First-principles data

When the aqueous oxidation of the Si-Si bond of Si(SiH3)2(OH)-SiH3 (a cluster model of silicon) by HO2⁻ (3 further explicit waters, etchant at 1 mol/L, multistep oxidation) is calculated with ωB97M-V/SMD//B3LYP-D4 (remark: this method missed its lab check), the Gibbs energy of activation at 25 °C taken as the largest increase from the reactants or any preceding minimum is 30.6 kJ/mol, the base-10 logarithm of the per-bond Eyring rate in s⁻¹ at 25 °C and an etchant concentration of 1 mol L⁻¹ is 7.4 and the log_10 of the per-bond second-order Eyring rate constant (M⁻¹ s⁻¹) at 25 °C in the dilute limit is 9.9.
When the cleavage of the Si–Ge bond by aqueous F⁻ in the SiHF2-GeH3 cluster model of SiGe (3 extra explicit H2O, [etchant] = 1 M, associative pathway) is calculated with LC-ωPBE-D3(BJ)/SMD//B3LYP-D4 (remark: this method missed its lab check; ωB97M-V's barriers for Ge and SiGe are far above those from measured etch rates), the Gibbs energy of activation at 25 °C taken as the largest increase from the reactants or any preceding minimum is 66.0 kJ/mol and the base-10 logarithm of the per-bond Eyring rate in s⁻¹ at 25 °C and an etchant concentration of 1 mol L⁻¹ is 1.2.
When the aqueous cleavage of the Si-H bond of Si(OH)-H on an edge of a ten-atom cage cut from silicon and capped with H, as on a (100) face (a cluster model of silicon) by water (3 further explicit waters, in pure water, associative path) is calculated with LC-ωPBE-D3(BJ)/SMD//B3LYP-D4 (remark: this method missed its lab check), the Gibbs energy of activation at 25 °C taken as the largest increase from the reactants or any preceding minimum is 104.5 kJ/mol and the log10 k (Eyring, per bond, k in s⁻¹, 25 °C, pure water) is -5.5.
When the P-O bond-breaking step in PSG wet etching by water alone (cluster model PO(OH)2-OPO(OH)2) (neat H₂O, direct path not via an adduct, 3 added explicit H₂O) is calculated with ωB97M-V/SMD//B3LYP-D4 (remark: this method missed its lab check), the Gibbs energy of activation at 25 °C taken as the largest increase from the reactants or any preceding minimum is 103.3 kJ/mol and the log10 k (Eyring, per bond, k in s⁻¹, 25 °C, pure water) is -5.3.
We ran PBE0-D3(BJ)/SMD//B3LYP-D4 on the aqueous cleavage of the Si-Si bond of Si(OH)-Si under the dimer of a nine-atom cage cut from Si(100) and capped with H (a cluster model of silicon) by HF (3 extra explicit H2O, [etchant] = 1 M, associative pathway) (remark: this method missed its lab check) and found that its Gibbs energy of activation at 25 °C taken as the largest increase from the reactants or any preceding minimum is 78.4 kJ/mol and its base-10 logarithm of the per-bond Eyring rate in s⁻¹ at 25 °C and an etchant concentration of 1 mol L⁻¹ is -0.9.
When the reaction of H3O⁺(aq) with the SiBN model cluster B(OH)2-NHSiH3 that hydrolyzes the B–N bond (3 additional explicit water molecules, 1 M etchant, associative pathway, not the lowest path found) is calculated with r2SCAN-D4/SMD//B3LYP-D4 (remark: this method missed its lab check), the Gibbs energy of activation at 25 °C taken as the largest increase from the reactants or any preceding minimum is 51.2 kJ/mol.
When the aqueous oxidation of the Ge-Ge bond of GeH(GeH3)F-GeH3 (a cluster model of germanium) by H2O2 (3 further explicit waters, etchant at 1 mol/L, an alternative to the lowest path found, one-step oxidation) is calculated with PBE0-D3(BJ)/SMD//B3LYP-D4 (remark: this method missed its lab check; ωB97M-V's barriers for Ge and SiGe are far above those from measured etch rates), the Gibbs energy of activation at 25 °C taken as the largest increase from the reactants or any preceding minimum is 126.6 kJ/mol.
When Si–O bond cleavage in Si(OH)3-OSiH3 (a cluster model of SiO2) by HF2⁻ in aqueous solution (1 further explicit water, etchant at 1 mol/L, associative path) is calculated with r2SCAN-D4/SMD//B3LYP-D4 (remark: this method missed its lab check; with so few waters the separated reactants lie too high, so the etchant seems too reactive), the Gibbs energy of activation at 25 °C taken as the largest increase from the reactants or any preceding minimum is 37.5 kJ/mol and the base-10 logarithm of the per-bond Eyring rate in s⁻¹ at 25 °C and an etchant concentration of 1 mol L⁻¹ is 6.2.
When OH⁻ attack on Si(GeH3)F2–H (molecular model of SiGe) in water with rupture of the Si–H bond (3 extra explicit H2O, [etchant] = 1 M, associative pathway) is calculated with LC-ωPBE-D3(BJ)/SMD//B3LYP-D4 (remark: this method missed its lab check; another path, with a much lower barrier, may be taken instead), the Gibbs energy of activation at 25 °C taken as the largest increase from the reactants or any preceding minimum is 79.6 kJ/mol and the base-10 logarithm of the per-bond Eyring rate in s⁻¹ at 25 °C and an etchant concentration of 1 mol L⁻¹ is -1.2.
We ran ωB97M-V/C-PCM//B3LYP-D4 on the reaction of H2O2 with TaO(OH)2–OTaO(OH)2 (model compound for Ta2O5) in water that cleaves the Ta–O linkage but not the reagent's O–O bond (pathway other than the lowest located, new ligand first coordinates at the metal center, 3 additional waters treated explicitly, 1 molar etchant) (remark: this method missed its lab check; the metal has fewer neighbors than in many solids, so may react far more easily than its film; the metal may hold too few waters; ωB97M-V's barriers on metals are below measured ones; forms with a further bridge, which can be much lower, were left out) and found that its Gibbs energy of activation at 25 °C taken as the largest increase from the reactants or any preceding minimum is 80.4 kJ/mol.
When Ta–N bond breaking by HF2⁻(aq) in the TaO(OH)2-NHTaO(OH)2 cluster model of an oxidized Ta nitride surface (explicit solvation by 3 further H2O, 1 mol dm⁻³ etchant, mechanism in which the metal first coordinates the new ligand) is calculated with LC-ωPBE-D3(BJ)/SMD//B3LYP-D4 (remark: this method missed its lab check; the metal has fewer neighbors than in many solids, so may react far more easily than its film; the metal may hold too few waters; ωB97M-V's barriers on metals are below measured ones; forms with a further bridge, which can be much lower, were left out), the Gibbs energy of activation at 25 °C taken as the largest increase from the reactants or any preceding minimum is 53.6 kJ/mol and the base-10 logarithm of the per-bond Eyring rate in s⁻¹ at 25 °C and an etchant concentration of 1 mol L⁻¹ is 3.4.
We ran PBE0-D3(BJ)/SMD//B3LYP-D4 on F⁻-induced Si–H bond scission in the SiGe model cluster Si(GeH3)(SiH3)(OH)–H in water (3 additional explicit water molecules, 1 M etchant, associative pathway, not the lowest path found) (remark: this method missed its lab check) and found that its Gibbs energy of activation at 25 °C taken as the largest increase from the reactants or any preceding minimum is 79.1 kJ/mol.
When V–O bond cleavage in VO(OH)2-OVO(OH)2 (a cluster model of V2O5) by HF2⁻ in aqueous solution (explicit solvation by 3 further H2O, 1 mol dm⁻³ etchant, mechanism in which the metal first coordinates the new ligand) is calculated with ωB97M-V/C-PCM//B3LYP-D4 (remark: this method missed its lab check; the metal has fewer neighbors than in many solids, so may react far more easily than its film; the metal may hold too few waters; ωB97M-V's barriers on metals are below measured ones; forms with a further bridge, which can be much lower, were left out), the Gibbs energy of activation at 25 °C taken as the largest increase from the reactants or any preceding minimum is 52.1 kJ/mol and the base-10 logarithm of the per-bond Eyring rate in s⁻¹ at 25 °C and an etchant concentration of 1 mol L⁻¹ is 3.7.
We ran PBE0-D3(BJ)/SMD//B3LYP-D4 on Si–Ge bond cleavage in SiH(GeH3)F-GeH3 (a cluster model of SiGe) by OH⁻ in aqueous solution (3 additional explicit water molecules, 1 M etchant, associative pathway, not the lowest path found) (remark: this method missed its lab check; rough, as a constrained structure stands in for a saddle; ωB97M-V's barriers for Ge and SiGe are far above those from measured etch rates) and found that its Gibbs energy of activation at 25 °C taken as the largest increase from the reactants or any preceding minimum is 44.8 kJ/mol.
We ran r2SCAN-D4/SMD//B3LYP-D4 on Ge–Sn bond cleavage in GeH3-SnH3 (a cluster model of GeSn) by OH⁻ in aqueous solution (reactants plus 3 explicit H2O, etchant conc. 1 M, direct non-adduct route) (remark: this method missed its lab check) and found that its Gibbs energy of activation at 25 °C taken as the largest increase from the reactants or any preceding minimum is 88.9 kJ/mol and its base-10 logarithm of the per-bond Eyring rate in s⁻¹ at 25 °C and an etchant concentration of 1 mol L⁻¹ is -2.8.
When the breaking of the Si–N bond by aqueous HF plus H3O⁺ in a Si(OSiH3)3-NHSiH3 cluster representing silicon oxynitride (3 more waters included explicitly, 1 mol dm⁻³ etchant with its components already associated, proceeds associatively) is calculated with ωB97M-V/C-PCM//B3LYP-D4 (remark: this method missed its lab check; ωB97M-V's Si-N barriers are far below those from measured etch rates), the Gibbs energy of activation at 25 °C taken as the largest increase from the reactants or any preceding minimum is 32.3 kJ/mol and the per-bond log10 TST rate (rate in s⁻¹) for 1 M preassociated etchant at T = 25 °C is 7.1.
We ran r2SCAN-D4/SMD//B3LYP-D4 on F⁻-induced scission of the Si-Cl bond of the halogen-etched Si model cluster Si(SiH3)3-Cl in water (3 extra explicit H2O, [etchant] = 1 M, associative pathway) (remark: this method missed its lab check; rough, as its top isn't a saddle) and found that its Gibbs energy of activation at 25 °C taken as the largest increase from the reactants or any preceding minimum is 44.0 kJ/mol and its base-10 logarithm of the per-bond Eyring rate in s⁻¹ at 25 °C and an etchant concentration of 1 mol L⁻¹ is 5.1.
When aqueous Si–O bond cleavage in the low-k SiCOH model cluster Si(OSiH3)2(CH3)–OSiH3 by H2O with the assistance of ethylenediamine (3 extra explicit H2O, [etchant] = 1 M, associative pathway) is calculated with r2SCAN-D4/SMD//B3LYP-D4 (remark: this method missed its lab check), the Gibbs energy of activation at 25 °C taken as the largest increase from the reactants or any preceding minimum is 55.1 kJ/mol and the base-10 logarithm of the per-bond Eyring rate in s⁻¹ at 25 °C and an etchant concentration of 1 mol L⁻¹ is 3.1.
We ran ωB97M-V/SMD//B3LYP-D4 on the reaction in which HO2⁻ in water oxidizes the silicon–silicon bond of the Si model cluster Si(SiH3)3-SiH3 (with 3 extra water molecules treated explicitly, 1 mol L⁻¹ etchant, oxidation via a multistep mechanism) (remark: this method missed its lab check) and found that its Gibbs energy of activation at 25 °C taken as the largest increase from the reactants or any preceding minimum is 37.3 kJ/mol, its base-10 logarithm of the per-bond Eyring rate in s⁻¹ at 25 °C and an etchant concentration of 1 mol L⁻¹ is 6.3 and its log_10 of the per-bond second-order Eyring rate constant (M⁻¹ s⁻¹) at 25 °C in the dilute limit is 6.3.
When the aqueous SiF3-OSiH3 + H3PO4 reaction (Si–O cleavage, SiO2 cluster model) (3 additional explicit water molecules, 1 M etchant, associative pathway, not the lowest path found) is calculated with ωB97M-V/C-PCM//B3LYP-D4 (remark: this method missed its lab check; rough, as a constrained structure stands in for a saddle), the Gibbs energy of activation at 25 °C taken as the largest increase from the reactants or any preceding minimum is 58.3 kJ/mol.
When the aqueous oxidation of the Si-Si bond of SiH-Si at a corner of a ten-atom cage cut from silicon and capped with H, as on a (111) face (a cluster model of silicon) by HO2⁻ (3 further explicit waters, etchant at 1 mol/L, multistep oxidation) is calculated with r2SCAN-D4/SMD//B3LYP-D4 (remark: this method missed its lab check), the Gibbs energy of activation at 25 °C taken as the largest increase from the reactants or any preceding minimum is 33.7 kJ/mol and the base-10 logarithm of the per-bond Eyring rate in s⁻¹ at 25 °C and an etchant concentration of 1 mol L⁻¹ is 6.9.
When the aqueous cleavage of the Si-O bond of SiF-O at a corner of the cage Si4O6, whose other corners bear H (a cluster model of SiO2) by acid hydrolysis with H3O⁺ (3 further explicit waters, etchant at 1 mol/L, a second alternative to the lowest path found, associative path) is calculated with ωB97M-V/C-PCM//B3LYP-D4 (remark: this method missed its lab check; probably too high, as the hydronium must stay beside the bond), the Gibbs energy of activation at 25 °C taken as the largest increase from the reactants or any preceding minimum is 87.2 kJ/mol.
We ran PBE0-D3(BJ)/SMD//B3LYP-D4 on acid hydrolysis of the Si–N bond in the silicon nitride cluster model Si(OH)3-N(SiH3)2 by H3O⁺ in aqueous solution (3 extra explicit H2O, [etchant] = 1 M, associative pathway) (remark: this method missed its lab check; ωB97M-V's Si-N barriers are far below those from measured etch rates) and found that its Gibbs energy of activation at 25 °C taken as the largest increase from the reactants or any preceding minimum is 74.0 kJ/mol and its base-10 logarithm of the per-bond Eyring rate in s⁻¹ at 25 °C and an etchant concentration of 1 mol L⁻¹ is -0.2.
When the aqueous cleavage of the Si-O bond of Si(CH3)3-OSiH3 (a cluster model of a low-k organosilicate) by water (3 further explicit waters, in pure water, direct path with no adduct) is calculated with ωB97M-V/C-PCM//B3LYP-D4 (remark: this method missed its lab check), the Gibbs energy of activation at 25 °C taken as the largest increase from the reactants or any preceding minimum is 162.3 kJ/mol and the log10 k (Eyring, per bond, k in s⁻¹, 25 °C, pure water) is -15.6.
When the aqueous In–P oxidation reaction between H2O2 and the In(OH)2(H2O)–PH2 molecular cluster model of InP (with 3 extra water molecules treated explicitly, 1 mol L⁻¹ etchant, oxidation via a multistep mechanism) is calculated with DLPNO-CCSD(T)/CBS//B3LYP-D4 plus ωB97M-V/SMD solvation (remark: this method missed its lab check; the metal has fewer neighbors than in many solids, so may react far more easily than its film; the metal may hold too few waters; ωB97M-V's barriers on metals are below measured ones), the Gibbs energy of activation at 25 °C taken as the largest increase from the reactants or any preceding minimum is 98.7 kJ/mol and the base-10 logarithm of the per-bond Eyring rate in s⁻¹ at 25 °C and an etchant concentration of 1 mol L⁻¹ is -4.5.
We ran ωB97M-V/SMD//B3LYP-D4 on Si–H bond scission in SiF3-H by F⁻(aq) (3 additional explicit water molecules, 1 M etchant, associative pathway, not the lowest path found) (remark: this method missed its lab check; rough, as a constrained structure stands in for a saddle) and found that its Gibbs energy of activation at 25 °C taken as the largest increase from the reactants or any preceding minimum is 79.1 kJ/mol.
We ran r2SCAN-D4/SMD//B3LYP-D4 on the aqueous MoO2(OH)-OMoO2OH + H3PO4 reaction (Mo–O cleavage, MoO3 cluster model) (explicit solvation by 3 further H2O, 1 mol dm⁻³ etchant, mechanism in which the metal first coordinates the new ligand) (remark: this method missed its lab check; the metal has fewer neighbors than in many solids, so may react far more easily than its film; the metal may hold too few waters; ωB97M-V's barriers on metals are below measured ones; forms with a further bridge, which can be much lower, were left out) and found that its Gibbs energy of activation at 25 °C taken as the largest increase from the reactants or any preceding minimum is 26.2 kJ/mol and its base-10 logarithm of the per-bond Eyring rate in s⁻¹ at 25 °C and an etchant concentration of 1 mol L⁻¹ is 8.2.
When Nb–O bond cleavage in NbO(OH)2-ONbO(OH)2 (a cluster model of Nb2O5) by HF2⁻ in aqueous solution (explicit solvation by 3 further H2O, 1 mol dm⁻³ etchant, mechanism in which the metal first coordinates the new ligand) is calculated with LC-ωPBE-D3(BJ)/SMD//B3LYP-D4 (remark: this method missed its lab check; the metal has fewer neighbors than in many solids, so may react far more easily than its film; the metal may hold too few waters; ωB97M-V's barriers on metals are below measured ones; forms with a further bridge, which can be much lower, were left out), the Gibbs energy of activation at 25 °C taken as the largest increase from the reactants or any preceding minimum is 43.4 kJ/mol and the base-10 logarithm of the per-bond Eyring rate in s⁻¹ at 25 °C and an etchant concentration of 1 mol L⁻¹ is 5.2.
We ran r2SCAN-D4/SMD//B3LYP-D4 on the aqueous cleavage of the Si-O bond of SiF3-OB(OH)3⁻ (a cluster model of borosilicate glass) by water (helped by H3PO4) (3 extra explicit H2O, [etchant] = 1 M, associative pathway) (remark: this method missed its lab check) and found that its Gibbs energy of activation at 25 °C taken as the largest increase from the reactants or any preceding minimum is 25.5 kJ/mol and its base-10 logarithm of the per-bond Eyring rate in s⁻¹ at 25 °C and an etchant concentration of 1 mol L⁻¹ is 8.3.
When the aqueous cleavage of the Si-O bond of Si(OH)3-OSiH3 (a cluster model of SiO2) by HF (4 further explicit waters, etchant at 1 mol/L, associative path) is calculated with LC-ωPBE-D3(BJ)/SMD//B3LYP-D4 (remark: this method missed its lab check), the Gibbs energy of activation at 25 °C taken as the largest increase from the reactants or any preceding minimum is 60.3 kJ/mol and the base-10 logarithm of the per-bond Eyring rate in s⁻¹ at 25 °C and an etchant concentration of 1 mol L⁻¹ is 2.2.
We ran ωB97M-V/SMD//B3LYP-D4 on the aqueous cleavage of the Si-O bond of Si(OH)3-OSi(OH)3 (a cluster model of SiO2) by water (helped by HF) (3 further explicit waters, etchant at 1 mol/L, associative path) (remark: this method missed its lab check) and found that its Gibbs energy of activation at 25 °C taken as the largest increase from the reactants or any preceding minimum is 90.3 kJ/mol, its base-10 logarithm of the per-bond Eyring rate in s⁻¹ at 25 °C and an etchant concentration of 1 mol L⁻¹ is -3.0 and its log_10 of the per-bond second-order Eyring rate constant (M⁻¹ s⁻¹) at 25 °C in the dilute limit is -3.0.
We ran ωB97M-V/C-PCM//B3LYP-D4 on the aqueous cleavage of the Si-Ge bond of SiH(GeH3)2-GeH3 (a cluster model of SiGe) by F⁻ (3 further explicit waters, etchant at 1 mol/L, an alternative to the lowest path found, associative path) (remark: this method missed its lab check; rough, as a constrained structure stands in for a saddle; ωB97M-V's barriers for Ge and SiGe are far above those from measured etch rates) and found that its Gibbs energy of activation at 25 °C taken as the largest increase from the reactants or any preceding minimum is 86.0 kJ/mol.